When the gas-phase oxidative addition CuCl + GeH4 → CuH(GeH3)Cl is calculated with PBE0-D3(BJ)//ωB97X-D3(BJ) (remark: the same calculation in ωB97M-V missed its lab check on transition metals' reaction enthalpies; a species has a lower, rearranged form; a species is a high-lying triplet, not what would really form), the enthalpy change of the reaction at 298 K is 156.1 kJ mol⁻¹. When the gas-phase reaction Hf(N(CH3)2)3Cp + Si(NH2)4 → Hf(N(CH3)2)3(NH2) + Si(NH2)3(cyclo[CHCHCHCHCH]) (second reactant: a molecular model of an amino group; surface modeled: silicon nitride) is calculated with ωB97M-V//ωB97X-D3(BJ) (remark: not checked against measurements), the enthalpy change of the reaction at 298 K is 136.4 kJ mol⁻¹, the molar Gibbs energy change on reaction at 100 °C and a pressure of 1 bar is 111.9 kJ mol⁻¹, the molar Gibbs energy change on reaction at 200 °C and a pressure of 1 bar is 106.1 kJ mol⁻¹, the molar Gibbs energy change on reaction at 300 °C and a pressure of 1 bar is 100.3 kJ mol⁻¹ and the molar Gibbs energy change on reaction at 400 °C and a pressure of 1 bar is 94.6 kJ mol⁻¹. When the gas-phase reaction of dicarbonyl(cyclopentadienyl)ethylruthenium with PH$_3$ to form Ru(C$_2$H$_5$)(PH$_2$)(CO)$_2$ and cyclopentadiene is calculated with r2SCAN-D4//ωB97X-D3(BJ) (remark: the same calculation in ωB97M-V missed its lab check on transition metals' reaction enthalpies), the enthalpy change of the reaction at 298 K is 155.2 kJ mol⁻¹. We ran CCSD(T)//ωB97X-D3(BJ) on the insertion reaction Si(CH$_3$)$_4$ + SiHCl → CH$_3$SiHClSi(CH$_3$)$_2$CH$_3$ in the gas phase and found that its enthalpy change of the reaction at 298 K is -186.2 kJ mol⁻¹.